Calculated properties

1. wurtzite GaN, substitutional manganese impurity at the gallium site complexed with a substitutional zinc impurity at the gallium site, charge 0, spin 3/2, about Cs symmetry, nucleus: Ga with 4 N at 1.91 to 2.00 Å, 3.2 Å from the atom with the most spin, mean of 2 alike: PBEsol on HSE06 geometries (remark: the isotropic part lacks core polarization) isotropic ⁶⁹Ga hyperfine coupling a 28.6 MHz, axial ⁶⁹Ga hyperfine coupling b (A∥ = a + 2b) 1.89 MHz